Simulation summary

- CH₂CCH₂* + O* -> CH₂CCH* + OH* on Ru (0001): rev-vdW-DF2 (remark: this method missed its lab check) E_act vs. separately adsorbed reactants 1.43 eV